Formula & Case & Theory & Remark & Result \\
\hline
Sb-doped wurtzite AlN with Sb on 25% of cation sites & zero pressure, one Al$_{36}$Sb$_{12}$N$_{48}$ SQS & HSE06 on r2SCAN+rVV10 geometries & this method missed its lab check & calculated E$_{gap}$ (counting any defect levels) 1.5 eV \\
tetragonal P42/nmc phase of ZrO$_{2}$ with 12.5% of its cations replaced by Ce atoms clustered on adjacent sites & variable-cell relaxation to zero stress, Zr$_{28}$Ce$_{4}$O$_{64}$ supercell & HSE06 & not checked against measurements & calculated E$_{gap}$ (counting any defect levels) 4.2 eV \\
(100)-oriented TiO$_{2}$/SiO$_{2}$ superlattice in the rutile structure & 2 and 1 cation planes in turn, stress-free, space group Pnnm & LDA & not checked against measurements & calculated E$_{gap}$ 1.6 eV \\
polar Pca2₁ phase of Hf$_{0.5}$Zr$_{0.5}$O$_{2}$ with 3.12 cat.% Lu and 3.12 cat.% Ta & zero pressure, one Hf$_{15}$Zr$_{15}$LuTaO$_{64}$ SQS & HSE06 & not checked against measurements & calculated E$_{gap}$ (counting any defect levels) 5.4 eV \\